Simulation summary

Q: What does DFT (LDA) give for rhombohedral Pb2GeSn in R-3m, #166?
A: The C33 is 76.92 GPa, the C44 is 19.35 GPa, the ν_VRH is 0.282, the vL (polycrystal) is 3.014 km s⁻¹, the polycrystalline transverse sound velocity is 1.660 km s⁻¹ and the elastic Debye temperature θD is 173.2 K.

Task: estimate the DFT-PBEsol result for tetragonal BaSc2AgZn in I4mm, #107.
Answer: C33 57.30 GPa, C44 16.36 GPa, ν_VRH 0.328, vL (polycrystal) 3.687 km s⁻¹, polycrystalline transverse sound velocity 1.863 km s⁻¹ and elastic Debye temperature θD 210.7 K

Q: What does DFT-r2SCAN give for trigonal Mg2LaAs2 in P-3m1, #164?
A: The C33 is 111.7 GPa, the C44 is 52.84 GPa, the ν_VRH is 0.241, the vL (polycrystal) is 5.125 km s⁻¹, the polycrystalline transverse sound velocity is 2.995 km s⁻¹ and the elastic Debye temperature θD is 342.6 K.

Q: What does DFT-PBEsol give for tetragonal cadmium aluminum oxide in P-42m, #111?
A: The C33 is 171.2 GPa, the C44 is 33.70 GPa and the ν_VRH is 0.346.

Q: What does DFT-PBEsol give for hexagonal NbNiSn in P63/mmc, #194?
A: The C33 is 255.7 GPa, the C44 is 80.86 GPa, the unscreened plasma energy averaged over polarisation directions is 2.690 eV, the in-plane Drude plasma frequency is 2.414 eV, the c-axis unscreened plasma energy is 3.171 eV and the direction-averaged ρλ is 17.56 10⁻¹⁶ Ω m².

Q: What does DFT-PBEsol give for hexagonal HfZrTiN3 in P63mc, #186?
A: The C33 is 578.5 GPa, the C44 is 102.7 GPa, the ν_VRH is 0.267, the vL (polycrystal) is 7.188 km s⁻¹, the polycrystalline transverse sound velocity is 4.053 km s⁻¹ and the elastic Debye temperature θD is 606.1 K.

Q: What does DFT-HSE06 give for trigonal Al3BN2As2 in P3m1, #156?
A: The C33 is 301.3 GPa, the C44 is 55.17 GPa, the ν_VRH is 0.259, the vL (polycrystal) is 7.614 km s⁻¹, the polycrystalline transverse sound velocity is 4.343 km s⁻¹ and the elastic Debye temperature θD is 596.6 K.

Task: estimate the PBEsol+D3(BJ) result for hexagonal Ga2TeS in P63mc, #186.
Answer: C33 60.80 GPa, C44 13.83 GPa and ν_VRH 0.263

Task: estimate the DFT-PBEsol result for tetragonal Ag4Br3I in I-42m, #121.
Answer: C33 38.65 GPa, C44 7.21 GPa, ν_VRH 0.439, vL (polycrystal) 2.751 km s⁻¹, polycrystalline transverse sound velocity 0.907 km s⁻¹ and elastic Debye temperature θD 98.86 K

Q: What does DFT-PBEsol give for hexagonal Ti2NbC2Si in P63mc, #186?
A: The C33 is 372.0 GPa, the C44 is 172.0 GPa, the ν_VRH is 0.247, the vL (polycrystal) is 8.371 km s⁻¹, the polycrystalline transverse sound velocity is 4.853 km s⁻¹ and the elastic Debye temperature θD is 700.1 K.

Task: estimate the vdW-DF-cx result for rhombohedral AgYTe2 in R3m, #160.
Answer: C33 47.42 GPa, C44 5.39 GPa, ν_VRH 0.402, vL (polycrystal) 2.745 km s⁻¹, polycrystalline transverse sound velocity 1.111 km s⁻¹ and elastic Debye temperature θD 116.4 K

Q: What does DFT-PBEsol give for tetragonal TaMo2W3 in P4/mmm, #123?
A: The C33 is 489.1 GPa, the C44 is 116.0 GPa, the unscreened plasma energy averaged over polarisation directions is 7.204 eV, the in-plane Drude plasma frequency is 7.296 eV, the c-axis unscreened plasma energy is 7.016 eV and the direction-averaged ρλ is 8.412 10⁻¹⁶ Ω m².